Computed values

We ran HSE06 at r²SCAN's lattice on the As-C pair (As_Ga–C_As) in zinc-blende GaAs (space group F-43m) (charge state 0, C_3v symmetry) and found that its C-As bond distance at the defect in the 64-site cell with one k-point is 2.053 angstrom.